First-principles data

r2SCAN+U predicts that MoAlSr2O6 [I4/mmm, #139] has a Sr RMS displacement per axis at 298 K of 0.077 angstrom, an Al RMS displacement per axis at 298 K of 0.058 angstrom, a Mo RMS displacement per axis at 298 K of 0.051 angstrom and an O RMS displacement per axis at 298 K of 0.084 angstrom.
r2SCAN+rVV10 gives Mg4MnTe5 [I-4] a Mg RMS displacement per axis at 298 K of 0.142 angstrom, a Mn RMS displacement per axis at 298 K of 0.139 angstrom and a Te RMS displacement per axis at 298 K of 0.130 angstrom.